formula, symmetry, case, theory, remark, surface formation energy [J/m^2]
Nb8Mn(1 0 0) slab, I4/mmm, 14.5-Å-thick slab, optPBE-vdW, doubtful: it includes the strain energy of another functional's geometry, 2.42
YAu(1 0 0) slab, Cmcm, 5.5-Å-thick slab, TM, doubtful: it includes the strain energy of another functional's geometry, 1.35